Computed values

clean Si(001)-2×1, band of the Si-H stretch of SiH2 bonded to C and Ge (2 modes per cell) at the reacting site after the step SiH3CH3(g) → SiH2CH3* + H* (at the two atoms of one dimer (bare Si and bare Ge)), 2.4 nm² cell / r2SCAN+rVV10 (remark: the product may have lower forms) / intensity-weighted ⟨ν̃_harm⟩ 2186 cm^-1 / band position with Morse anharmonic correction 2108 cm^-1 / harmonic frequency with H replaced by D 1571 cm^-1
gas-phase dissociative electron attachment e⁻ + allyl → CH2CHCH + H⁻, parent molecule: allyl radical / CCSD(T)//ωB97X-D3(BJ) (remark: not checked against measurements) / thermodynamic threshold energy at 0 K 3.94 eV
reaction 2 Ni(tmeda)Cl2(g) + 10 Al(CH3)2Cl(g) → Ni2Al3(s) + 7 Al(CH3)Cl2(g) + 2 tmeda(g) + 13 CH3(g), tmeda: tetramethylethylenediamine / rev-vdW-DF2 (remark: this method missed its lab check, putting depositions too far uphill) / electronic energy change of the reaction, ΔE 17.97 eV / thermodynamic driving force as ΔG of reaction at 200 °C, each gas at 1 bar 10.15 eV / thermodynamic driving force as ΔG of reaction at 300 °C, each gas at 1 bar 8.81 eV / thermodynamic driving force as ΔG of reaction at 400 °C, each gas at 1 bar 7.47 eV
HfO2 [Pca21], interstitial Pd / DFT (r2SCAN) (remark: the spin is unsure; a lower state may be missing) / number of unpaired spins in charge state +4 0.0 / number of unpaired spins in charge state +2 0.0 / number of unpaired spins in charge state +1 1 / number of unpaired spins in charge state 0 0.0 / number of unpaired spins in charge state -2 0.0 / number of unpaired spins in charge state -3 1
splitting of the Nb–N bond of NbO(OH)2-NHNbO(OH)2 (a molecular model of the oxidised surface of niobium nitride) on reaction with HF in water, microsolvated by 3 extra waters, 1 mol/L etchant, metal binds the entering ligand first / PBE0-D3(BJ)/SMD//B3LYP-D4 (remark: this method missed its lab check; the change with temperature is unreliable; the metal has fewer neighbors than in many solids, so may react far more easily than its film; the metal may hold too few waters; ωB97M-V's barriers on metals are below measured ones; forms with a further bridge, which can be much lower, were left out) / log10 of the pseudo-first-order Eyring rate constant per bond in s⁻¹ at 80 °C and 1 mol/L etchant 7.8
gas-phase reaction ZnH(NiPr2) → ZnH + NiPr2 / a collision-limit estimate on ωB97M(2)//PBE0-D3(BJ) (remark: not checked against measurements) / upper-bound log10 k(p→∞) at 200 °C, with k in s⁻¹ -16.5 / upper-bound log10 k(p→∞) at 300 °C, with k in s⁻¹ -10.4 / upper-bound log10 k(p→∞) at 400 °C, with k in s⁻¹ -6.2
single adsorbed molybdenum atom on (111)-oriented copper strained 3% in biaxial tension / r2SCAN+rVV10 / nearest-neighbor Cu distance at the saddle point of the minimum-barrier hop 2.53 angstrom / height h at the TS of the most favorable hop, above the top atom of the clean surface 2.04 angstrom / Bader charge at the transition state of the lowest-barrier hop 0.38 e / Hirshfeld spin moment (absolute value) of the diffusing adatom at the top of the lowest hopping barrier 4.27 μ_B
In-Ga-O in the amorphous phase (In:Ga at. ratio 1:5), O atom (bonded to 3 Ga; 2.41 Å from the defect) at an O vacancy holding one H (charge +1; as H on metal; the missing O was bonded to 3 Ga; nearest metals Ga at 1.8 Å, Ga at 2.2 Å, Ga at 2.3 Å, Ga at 2.8 Å and Ga at 3.4 Å) / LAK on r2SCAN geometries (remark: such values missed their lab check; a learned potential made the glass) / C_Q(¹⁷O) 5.35 MHz